Relaxed structures from a DFT study of these cases:
- a 2-atom Ta cluster on W(110), with half a layer of O in threefold hollows (2×1)
- a single Ta adatom on W(110), with half a layer of O in threefold hollows (2×1)
- a 3-atom Ta cluster on W(110), with half a layer of O in threefold hollows (2×1)

They can include metastable forms and reference structures, such as a clean host or a free molecule. Learned potentials proposed many of the starting structures, and made any amorphous part.

A slab (O8TaW64), relaxed in r2SCAN+rVV10 with the first 32 atoms held:
73
Lattice="10.9511 0 0 -3.6504 10.3248 0 0 0 26.4" pbc="T T F"
W 0.913 1.291 2
W 3.65 1.291 2
W 6.388 1.291 2
W 9.126 1.291 2
W 0 3.872 2
W 2.738 3.872 2
W 5.476 3.872 2
W 8.213 3.872 2
W -0.913 6.453 2
W 1.825 6.453 2
W 4.563 6.453 2
W 7.301 6.453 2
W -1.825 9.034 2
W 0.913 9.034 2
W 3.65 9.034 2
W 6.388 9.034 2
W 0 0 4.235
W 2.738 0 4.235
W 5.476 0 4.235
W 8.213 0 4.235
W -0.913 2.581 4.235
W 1.825 2.581 4.235
W 4.563 2.581 4.235
W 7.301 2.581 4.235
W -1.825 5.162 4.235
W 0.913 5.162 4.235
W 3.65 5.162 4.235
W 6.388 5.162 4.235
W -2.738 7.744 4.235
W 0 7.744 4.235
W 2.738 7.744 4.235
W 5.476 7.744 4.235
W 9.105 1.28 6.445
W 1.825 6.484 6.432
W 0.894 1.295 6.514
W 3.617 1.308 6.487
W 6.376 1.297 6.499
W 0.004 3.866 6.465
W 2.718 3.872 6.475
W 5.469 3.879 6.506
W 8.197 3.877 6.454
W -0.918 6.466 6.481
W 4.563 6.458 6.497
W 7.291 6.458 6.46
W -1.837 9.041 6.501
W 0.892 9.049 6.458
W 3.644 9.042 6.498
W 6.373 9.039 6.464
W 9.949 2.658 8.641
W 0.967 5.192 8.569
W 5.388 0.068 8.671
W 10.863 0.098 8.673
W 7.309 2.545 8.719
W 4.454 2.67 8.675
W 6.434 5.136 8.718
W 3.577 5.24 8.662
W 9.069 5.224 8.652
W 0.011 7.707 8.71
W 5.508 7.715 8.718
W 2.652 7.838 8.657
W 8.137 7.801 8.659
W -0.891 10.284 8.732
W 4.585 10.295 8.708
W 1.833 2.577 8.965
O 1.337 0.743 9.902
O 6.8 0.896 9.856
O 5.907 3.485 9.856
O 5.006 6.066 9.858
O -1.385 8.613 9.859
O 4.086 8.643 9.857
O -0.413 5.954 10.039
Ta 0.028 4.02 10.68
O 1.551 3.037 10.94

A slab (O8TaW64), relaxed in RPBE with the first 32 atoms held:
73
Lattice="10.9511 0 0 -3.6504 10.3248 0 0 0 26.4" pbc="T T F"
W 0.913 1.291 2
W 3.65 1.291 2
W 6.388 1.291 2
W 9.126 1.291 2
W 0 3.872 2
W 2.738 3.872 2
W 5.476 3.872 2
W 8.213 3.872 2
W -0.913 6.453 2
W 1.825 6.453 2
W 4.563 6.453 2
W 7.301 6.453 2
W -1.825 9.034 2
W 0.913 9.034 2
W 3.65 9.034 2
W 6.388 9.034 2
W 0 0 4.235
W 2.738 0 4.235
W 5.476 0 4.235
W 8.213 0 4.235
W -0.913 2.581 4.235
W 1.825 2.581 4.235
W 4.563 2.581 4.235
W 7.301 2.581 4.235
W -1.825 5.162 4.235
W 0.913 5.162 4.235
W 3.65 5.162 4.235
W 6.388 5.162 4.235
W -2.738 7.744 4.235
W 0 7.744 4.235
W 2.738 7.744 4.235
W 5.476 7.744 4.235
W 3.617 1.308 6.532
W 6.378 1.297 6.546
W 9.106 1.283 6.489
W 0 3.867 6.513
W 2.714 3.871 6.524
W 8.196 3.878 6.498
W -0.92 6.466 6.524
W 1.822 6.481 6.477
W 4.562 6.457 6.544
W 7.29 6.458 6.505
W -1.837 9.041 6.549
W 0.892 9.05 6.502
W 3.645 9.041 6.545
W 6.372 9.039 6.508
W 0.895 1.298 6.566
W 5.468 3.878 6.555
W 9.949 2.659 8.729
W 0.959 5.193 8.659
W 3.575 5.246 8.747
W 9.068 5.225 8.738
W 2.65 7.843 8.74
W 8.134 7.804 8.742
W 5.383 0.074 8.754
W 10.861 0.098 8.756
W 7.3 2.553 8.806
W 4.449 2.672 8.762
W 6.425 5.143 8.805
W 0.003 7.714 8.793
W 5.498 7.723 8.804
W -0.904 10.294 8.819
W 4.575 10.303 8.793
W 1.826 2.588 9.074
O 1.326 0.745 10.033
O 6.797 0.9 9.982
O 5.905 3.49 9.983
O 5.006 6.071 9.986
O -1.385 8.614 9.984
O 4.085 8.649 9.985
O -0.414 5.967 10.176
Ta 0.017 4.023 10.818
O 1.56 3.054 11.098

A slab (O8TaW64), relaxed in PBEsol with the first 32 atoms held:
73
Lattice="10.9511 0 0 -3.6504 10.3248 0 0 0 26.4" pbc="T T F"
W 0.913 1.291 2
W 3.65 1.291 2
W 6.388 1.291 2
W 9.126 1.291 2
W 0 3.872 2
W 2.738 3.872 2
W 5.476 3.872 2
W 8.213 3.872 2
W -0.913 6.453 2
W 1.825 6.453 2
W 4.563 6.453 2
W 7.301 6.453 2
W -1.825 9.034 2
W 0.913 9.034 2
W 3.65 9.034 2
W 6.388 9.034 2
W 0 0 4.235
W 2.738 0 4.235
W 5.476 0 4.235
W 8.213 0 4.235
W -0.913 2.581 4.235
W 1.825 2.581 4.235
W 4.563 2.581 4.235
W 7.301 2.581 4.235
W -1.825 5.162 4.235
W 0.913 5.162 4.235
W 3.65 5.162 4.235
W 6.388 5.162 4.235
W -2.738 7.744 4.235
W 0 7.744 4.235
W 2.738 7.744 4.235
W 5.476 7.744 4.235
W 9.104 1.281 6.433
W 8.197 3.878 6.443
W 1.825 6.486 6.42
W 7.291 6.458 6.448
W 0.891 9.05 6.448
W 0.893 1.297 6.501
W 3.616 1.309 6.475
W 6.375 1.298 6.484
W 0.001 3.867 6.452
W 2.716 3.873 6.465
W 5.468 3.88 6.493
W -0.92 6.467 6.466
W 4.562 6.459 6.483
W -1.839 9.041 6.487
W 3.643 9.043 6.483
W 6.372 9.039 6.453
W 0.965 5.197 8.543
W 5.387 0.077 8.65
W 10.864 0.1 8.649
W 9.951 2.657 8.619
W 3.581 5.25 8.641
W 9.071 5.226 8.633
W 2.653 7.847 8.634
W 8.138 7.805 8.636
W 7.3 2.549 8.692
W 4.453 2.678 8.654
W 6.427 5.141 8.692
W 0 7.71 8.684
W 5.498 7.719 8.691
W -0.902 10.29 8.704
W 4.574 10.299 8.681
W 1.824 2.582 8.935
O 6.806 0.9 9.833
O 5.911 3.489 9.832
O 5.015 6.068 9.837
O -1.383 8.62 9.835
O 4.093 8.645 9.836
O 1.336 0.753 9.879
O -0.404 5.957 10.009
Ta 0.028 4.024 10.652
O 1.542 3.029 10.908

A slab (O8Ta2W64), relaxed in r2SCAN+rVV10 with the first 32 atoms held:
74
Lattice="10.9511 0 0 -3.6504 10.3248 0 0 0 26.4" pbc="T T F"
W 0.913 1.291 2
W 3.65 1.291 2
W 6.388 1.291 2
W 9.126 1.291 2
W 0 3.872 2
W 2.738 3.872 2
W 5.476 3.872 2
W 8.213 3.872 2
W -0.913 6.453 2
W 1.825 6.453 2
W 4.563 6.453 2
W 7.301 6.453 2
W -1.825 9.034 2
W 0.913 9.034 2
W 3.65 9.034 2
W 6.388 9.034 2
W 0 0 4.235
W 2.738 0 4.235
W 5.476 0 4.235
W 8.213 0 4.235
W -0.913 2.581 4.235
W 1.825 2.581 4.235
W 4.563 2.581 4.235
W 7.301 2.581 4.235
W -1.825 5.162 4.235
W 0.913 5.162 4.235
W 3.65 5.162 4.235
W 6.388 5.162 4.235
W -2.738 7.744 4.235
W 0 7.744 4.235
W 2.738 7.744 4.235
W 5.476 7.744 4.235
W 7.301 6.473 6.447
W 6.384 9.07 6.436
W 0.905 1.293 6.493
W 3.64 1.275 6.453
W 6.358 1.311 6.501
W 9.095 1.314 6.466
W -0.004 3.875 6.498
W 2.743 3.856 6.467
W 5.456 3.882 6.49
W 8.186 3.894 6.472
W 1.826 6.446 6.467
W -0.906 6.459 6.502
W 4.552 6.465 6.466
W -1.821 9.033 6.498
W 0.909 9.029 6.46
W 3.641 9.057 6.487
W 5.555 7.799 8.574
W 5.411 0.03 8.661
W 8.213 0.011 8.711
W 10.858 0.092 8.655
W 1.82 2.506 8.685
W 4.427 2.578 8.743
W 7.282 2.623 8.731
W 9.925 2.658 8.669
W 0.937 5.102 8.713
W 3.639 5.189 8.724
W 6.371 5.196 8.728
W 9.02 5.234 8.677
W 0.052 7.681 8.725
W 2.682 7.781 8.672
W 8.151 7.8 8.669
W -0.886 10.245 8.704
O 1.355 0.859 9.849
O 0.422 3.435 9.845
O 6.82 0.924 9.871
O -0.466 6.026 9.863
O -1.381 8.613 9.865
O 4.187 8.592 10.02
O 4.522 2.388 10.728
Ta 4.51 6.703 10.733
Ta 5.371 4.04 10.927
O 4.994 5.476 12.137

A slab (O8Ta2W64), relaxed in r2SCAN+rVV10 with the first 32 atoms held:
74
Lattice="10.9511 0 0 -3.6504 10.3248 0 0 0 26.4" pbc="T T F"
W 0.913 1.291 2
W 3.65 1.291 2
W 6.388 1.291 2
W 9.126 1.291 2
W 0 3.872 2
W 2.738 3.872 2
W 5.476 3.872 2
W 8.213 3.872 2
W -0.913 6.453 2
W 1.825 6.453 2
W 4.563 6.453 2
W 7.301 6.453 2
W -1.825 9.034 2
W 0.913 9.034 2
W 3.65 9.034 2
W 6.388 9.034 2
W 0 0 4.235
W 2.738 0 4.235
W 5.476 0 4.235
W 8.213 0 4.235
W -0.913 2.581 4.235
W 1.825 2.581 4.235
W 4.563 2.581 4.235
W 7.301 2.581 4.235
W -1.825 5.162 4.235
W 0.913 5.162 4.235
W 3.65 5.162 4.235
W 6.388 5.162 4.235
W -2.738 7.744 4.235
W 0 7.744 4.235
W 2.738 7.744 4.235
W 5.476 7.744 4.235
W 4.586 6.473 6.446
W 7.329 6.456 6.426
W 0.906 1.275 6.453
W 3.628 1.288 6.456
W 6.381 1.282 6.511
W 9.095 1.305 6.483
W 0.003 3.867 6.491
W 2.712 3.885 6.479
W 5.497 3.85 6.469
W 8.207 3.861 6.469
W -0.897 6.436 6.507
W 1.831 6.469 6.464
W -1.816 9.027 6.494
W 0.911 9.039 6.469
W 3.647 9.043 6.496
W 6.389 9.039 6.469
W 10.915 0.022 8.605
W 10.016 2.586 8.586
W 3.669 5.165 8.648
W 6.439 5.221 8.573
W 5.521 7.692 8.613
W 5.401 0.075 8.688
W 1.791 2.53 8.725
W 4.537 2.656 8.658
W -1.819 5.185 8.701
W 0.085 7.73 8.666
W 2.737 7.752 8.676
W 8.168 7.759 8.699
W -0.914 10.309 8.678
W 4.611 10.28 8.724
W 0.998 5.189 8.885
W 7.345 2.563 8.977
O -1.337 6.832 9.835
O 4.181 8.589 9.834
O -2.346 9.421 9.831
O 6.818 0.696 9.905
O 1.859 2.371 10.704
Ta 5.62 3.995 10.803
O 1.033 5.133 10.816
O 7.178 2.991 10.918
Ta 2.62 4.075 10.957
O 4.173 4.188 12.08

A slab (O8Ta2W64), relaxed in RPBE with the first 32 atoms held:
74
Lattice="10.9511 0 0 -3.6504 10.3248 0 0 0 26.4" pbc="T T F"
W 0.913 1.291 2
W 3.65 1.291 2
W 6.388 1.291 2
W 9.126 1.291 2
W 0 3.872 2
W 2.738 3.872 2
W 5.476 3.872 2
W 8.213 3.872 2
W -0.913 6.453 2
W 1.825 6.453 2
W 4.563 6.453 2
W 7.301 6.453 2
W -1.825 9.034 2
W 0.913 9.034 2
W 3.65 9.034 2
W 6.388 9.034 2
W 0 0 4.235
W 2.738 0 4.235
W 5.476 0 4.235
W 8.213 0 4.235
W -0.913 2.581 4.235
W 1.825 2.581 4.235
W 4.563 2.581 4.235
W 7.301 2.581 4.235
W -1.825 5.162 4.235
W 0.913 5.162 4.235
W 3.65 5.162 4.235
W 6.388 5.162 4.235
W -2.738 7.744 4.235
W 0 7.744 4.235
W 2.738 7.744 4.235
W 5.476 7.744 4.235
W 0.905 1.291 6.539
W 3.639 1.278 6.501
W 6.358 1.31 6.548
W 9.094 1.314 6.509
W -0.004 3.874 6.547
W 2.744 3.857 6.515
W 5.456 3.881 6.54
W 8.186 3.895 6.516
W 1.825 6.447 6.513
W 4.549 6.463 6.515
W 7.296 6.473 6.494
W -1.821 9.032 6.545
W 0.908 9.029 6.503
W 3.639 9.056 6.532
W 6.381 9.068 6.479
W -0.907 6.458 6.551
W 5.408 0.031 8.737
W 10.855 0.096 8.737
W 5.548 7.802 8.661
W 8.203 0.02 8.796
W 1.808 2.512 8.771
W 4.424 2.58 8.847
W 7.271 2.636 8.819
W 9.92 2.663 8.753
W 0.93 5.109 8.802
W 3.633 5.19 8.818
W 6.363 5.205 8.824
W 9.016 5.238 8.765
W 0.046 7.688 8.811
W 2.686 7.775 8.76
W 8.149 7.809 8.753
W -0.895 10.252 8.79
O 1.349 0.862 9.975
O 6.821 0.929 9.998
O 0.417 3.44 9.973
O -0.468 6.032 9.99
O -1.381 8.617 9.992
O 4.194 8.594 10.159
O 4.47 2.405 10.868
Ta 4.524 6.694 10.868
Ta 5.409 4.022 11.07
O 5.019 5.467 12.301

A slab (O8Ta2W64), relaxed in PBEsol with the first 32 atoms held:
74
Lattice="10.9511 0 0 -3.6504 10.3248 0 0 0 26.4" pbc="T T F"
W 0.913 1.291 2
W 3.65 1.291 2
W 6.388 1.291 2
W 9.126 1.291 2
W 0 3.872 2
W 2.738 3.872 2
W 5.476 3.872 2
W 8.213 3.872 2
W -0.913 6.453 2
W 1.825 6.453 2
W 4.563 6.453 2
W 7.301 6.453 2
W -1.825 9.034 2
W 0.913 9.034 2
W 3.65 9.034 2
W 6.388 9.034 2
W 0 0 4.235
W 2.738 0 4.235
W 5.476 0 4.235
W 8.213 0 4.235
W -0.913 2.581 4.235
W 1.825 2.581 4.235
W 4.563 2.581 4.235
W 7.301 2.581 4.235
W -1.825 5.162 4.235
W 0.913 5.162 4.235
W 3.65 5.162 4.235
W 6.388 5.162 4.235
W -2.738 7.744 4.235
W 0 7.744 4.235
W 2.738 7.744 4.235
W 5.476 7.744 4.235
W 3.638 1.274 6.441
W 7.3 6.475 6.438
W 0.909 9.029 6.447
W 6.385 9.072 6.424
W 0.903 1.293 6.479
W 6.357 1.312 6.488
W 9.092 1.315 6.457
W -0.005 3.875 6.487
W 2.743 3.855 6.457
W 5.456 3.882 6.478
W 8.185 3.894 6.46
W 1.826 6.446 6.457
W -0.907 6.459 6.488
W 4.548 6.465 6.453
W -1.821 9.034 6.484
W 3.639 9.058 6.474
W 5.555 7.802 8.549
W 5.412 0.034 8.635
W 10.86 0.1 8.634
W 8.156 7.811 8.647
W 8.204 0.012 8.688
W 1.81 2.508 8.662
W 4.426 2.576 8.726
W 7.272 2.631 8.709
W 9.925 2.666 8.65
W 0.932 5.105 8.69
W 3.64 5.187 8.701
W 6.366 5.206 8.7
W 9.02 5.241 8.655
W 0.046 7.685 8.698
W 2.686 7.782 8.651
W -0.893 10.251 8.681
O 1.358 0.86 9.83
O 6.824 0.929 9.847
O 0.425 3.441 9.825
O -0.461 6.031 9.84
O -1.371 8.615 9.844
O 4.201 8.59 9.989
O 4.52 2.399 10.703
Ta 4.514 6.696 10.7
Ta 5.392 4.041 10.891
O 5.017 5.475 12.102

A slab (O8Ta3W64), relaxed in r2SCAN+rVV10 with the first 32 atoms held:
75
Lattice="10.9511 0 0 -3.6504 10.3248 0 0 0 26.4" pbc="T T F"
W 0.913 1.291 2
W 3.65 1.291 2
W 6.388 1.291 2
W 9.126 1.291 2
W 0 3.872 2
W 2.738 3.872 2
W 5.476 3.872 2
W 8.213 3.872 2
W -0.913 6.453 2
W 1.825 6.453 2
W 4.563 6.453 2
W 7.301 6.453 2
W -1.825 9.034 2
W 0.913 9.034 2
W 3.65 9.034 2
W 6.388 9.034 2
W 0 0 4.235
W 2.738 0 4.235
W 5.476 0 4.235
W 8.213 0 4.235
W -0.913 2.581 4.235
W 1.825 2.581 4.235
W 4.563 2.581 4.235
W 7.301 2.581 4.235
W -1.825 5.162 4.235
W 0.913 5.162 4.235
W 3.65 5.162 4.235
W 6.388 5.162 4.235
W -2.738 7.744 4.235
W 0 7.744 4.235
W 2.738 7.744 4.235
W 5.476 7.744 4.235
W 4.57 6.458 6.437
W 7.282 6.456 6.426
W 6.384 9.046 6.447
W 0.916 1.293 6.485
W 3.651 1.281 6.454
W 6.367 1.299 6.506
W 9.1 1.307 6.476
W -0.017 3.884 6.503
W 2.733 3.851 6.459
W 5.454 3.859 6.481
W 8.194 3.89 6.483
W -0.916 6.454 6.521
W 1.811 6.461 6.477
W -1.801 9.044 6.476
W 0.908 9.022 6.461
W 3.655 9.034 6.482
W 10.883 0.095 8.643
W 3.602 5.173 8.622
W 2.732 7.728 8.601
W 8.133 7.809 8.613
W -0.833 10.302 8.618
W 5.513 0.018 8.66
W 1.838 2.514 8.686
W 4.465 2.602 8.749
W 7.331 2.63 8.743
W 9.96 2.696 8.668
W 0.924 5.126 8.723
W 6.379 5.173 8.665
W 4.639 10.31 8.655
W 9.037 5.307 8.775
W 0.037 7.746 8.821
W 5.44 7.759 8.757
O 6.921 0.942 9.832
O 0.471 3.44 9.862
O -0.388 6.038 9.943
O 1.386 0.703 10.1
O -0.258 8.982 10.491
O 4.793 2.623 10.726
Ta 4.984 4.477 10.844
Ta -2.125 9.13 10.778
Ta 6.9 6.802 10.939
O 7.849 8.1 12.028
O 5.798 5.726 12.064

A slab (O8Ta3W64), relaxed in RPBE with the first 32 atoms held:
75
Lattice="10.9511 0 0 -3.6504 10.3248 0 0 0 26.4" pbc="T T F"
W 0.913 1.291 2
W 3.65 1.291 2
W 6.388 1.291 2
W 9.126 1.291 2
W 0 3.872 2
W 2.738 3.872 2
W 5.476 3.872 2
W 8.213 3.872 2
W -0.913 6.453 2
W 1.825 6.453 2
W 4.563 6.453 2
W 7.301 6.453 2
W -1.825 9.034 2
W 0.913 9.034 2
W 3.65 9.034 2
W 6.388 9.034 2
W 0 0 4.235
W 2.738 0 4.235
W 5.476 0 4.235
W 8.213 0 4.235
W -0.913 2.581 4.235
W 1.825 2.581 4.235
W 4.563 2.581 4.235
W 7.301 2.581 4.235
W -1.825 5.162 4.235
W 0.913 5.162 4.235
W 3.65 5.162 4.235
W 6.388 5.162 4.235
W -2.738 7.744 4.235
W 0 7.744 4.235
W 2.738 7.744 4.235
W 5.476 7.744 4.235
W 0.912 1.286 6.528
W 3.652 1.28 6.501
W 9.106 1.303 6.521
W -0.021 3.886 6.541
W 2.736 3.853 6.503
W 5.458 3.863 6.528
W 8.195 3.886 6.531
W 1.809 6.465 6.519
W 4.57 6.461 6.478
W 7.283 6.451 6.477
W -1.807 9.043 6.531
W 0.898 9.03 6.51
W 3.653 9.037 6.523
W 6.384 9.042 6.496
W 6.368 1.3 6.554
W -0.919 6.454 6.571
W 5.501 0.02 8.739
W 1.844 2.561 8.713
W 9.986 2.689 8.749
W 3.61 5.189 8.703
W 2.737 7.734 8.681
W 8.129 7.796 8.717
W -0.862 10.321 8.73
W 4.638 10.312 8.733
W 10.897 0.079 8.756
W 4.474 2.6 8.846
W 7.336 2.627 8.822
W 0.923 5.151 8.805
W 6.367 5.165 8.773
W 5.44 7.759 8.84
W 9.037 5.291 8.867
W 0.028 7.756 8.909
O 6.926 0.931 9.954
O 0.507 3.444 9.971
O -0.382 6.039 10.071
O 1.279 0.573 10.364
O -0.177 8.969 10.644
O 4.691 2.604 10.874
Ta -2.064 9.037 10.941
Ta 4.908 4.468 10.98
Ta 6.88 6.756 11.082
O 5.731 5.719 12.227
O 7.881 8.007 12.21

A slab (O8Ta3W64), relaxed in PBEsol with the first 32 atoms held:
75
Lattice="10.9511 0 0 -3.6504 10.3248 0 0 0 26.4" pbc="T T F"
W 0.913 1.291 2
W 3.65 1.291 2
W 6.388 1.291 2
W 9.126 1.291 2
W 0 3.872 2
W 2.738 3.872 2
W 5.476 3.872 2
W 8.213 3.872 2
W -0.913 6.453 2
W 1.825 6.453 2
W 4.563 6.453 2
W 7.301 6.453 2
W -1.825 9.034 2
W 0.913 9.034 2
W 3.65 9.034 2
W 6.388 9.034 2
W 0 0 4.235
W 2.738 0 4.235
W 5.476 0 4.235
W 8.213 0 4.235
W -0.913 2.581 4.235
W 1.825 2.581 4.235
W 4.563 2.581 4.235
W 7.301 2.581 4.235
W -1.825 5.162 4.235
W 0.913 5.162 4.235
W 3.65 5.162 4.235
W 6.388 5.162 4.235
W -2.738 7.744 4.235
W 0 7.744 4.235
W 2.738 7.744 4.235
W 5.476 7.744 4.235
W 3.65 1.283 6.441
W 4.568 6.462 6.428
W 7.284 6.453 6.409
W 6.383 9.046 6.439
W 0.914 1.293 6.47
W 6.367 1.301 6.493
W 9.1 1.308 6.466
W -0.019 3.884 6.489
W 2.733 3.852 6.451
W 5.452 3.86 6.467
W 8.194 3.89 6.472
W -0.915 6.455 6.508
W 1.81 6.462 6.465
W -1.802 9.046 6.461
W 0.906 9.024 6.45
W 3.653 9.036 6.469
W 5.515 0.021 8.634
W 10.887 0.1 8.624
W 9.958 2.703 8.647
W 3.601 5.178 8.604
W 6.368 5.174 8.632
W 2.736 7.726 8.582
W 8.134 7.81 8.586
W -0.839 10.301 8.597
W 4.636 10.31 8.628
W 1.827 2.509 8.663
W 4.467 2.599 8.725
W 7.323 2.632 8.718
W 0.917 5.123 8.695
W 5.441 7.756 8.722
W 9.03 5.31 8.763
W 0.034 7.744 8.791
O 6.928 0.936 9.805
O 0.475 3.446 9.839
O -0.383 6.044 9.915
O 1.393 0.713 10.071
O -0.263 8.996 10.44
O 4.793 2.613 10.697
Ta -2.132 9.131 10.746
Ta 5.009 4.465 10.81
Ta 6.973 6.744 10.889
O 5.861 5.691 12.026
O 7.902 8.039 11.992
